| formula | space group | method | remark | calculated energy gap [eV] |
|---|---|---|---|---|
| Pd8Au2Te | Immm | hybrid DFT (HSE06) | - | 0.00 |
| Rb3Nd2SmO6 | C2/m | hybrid DFT (HSE06) | 4f levels left out | 4.86 |